Simulation summary

LiTiPdAl in F-43m
functional: PBEsol
remark: doubtful
one-third of the trace of the high-frequency dielectric tensor: 23.95
average κL at room temperature: 15.49 W/m·K
average lattice thermal conductivity of the isotopically pure crystal at room temperature: 16.54 W/m·K
direction-averaged n(0): 4.894

Ga3AlP2As2 in No. 156, +1.6% [1-100] uniaxial strain
functional: r2SCAN50
calculated Eg (direct): 3.946 eV

InAl3N4 in No. 156, under biaxial strain of +0.8% in the (0001) plane
functional: WC
calculated band-gap energy: 1.53 eV

Ga2AlIn2N5 in R3m
functional: HISS
average electron effective mass: 0.23 m_0

Cs5H4F in R-3m
functional: HSE06
calculated Eg (direct): 3.537 eV
direction-averaged hole mass mh (harmonic mean): 1.167 m_0

mercuric fluoride in No. 225
functional: rev-vdW-DF2
mass density: 9.039 g/cm^3
avg. NN distance rNN: 2.423 Å
a: 5.597 Å
Hg-site bond length averaged over the 6 nearest neighbours: 2.423 Å
lab value: a = 5.54 Å (fluorite type)

hcp argon, under 8 GPa
functional: PET-OMat-S+D3(BJ) (machine-learned potential)
frequency of the lowest Γ-point optical mode (negative values denote imaginary frequencies): 80.91 cm-1

YCuAl5 in No. 123
functional: HSE06
remark: doubtful: it includes the strain energy of another functional's geometry
formation energy per atom: -0.30 eV/atom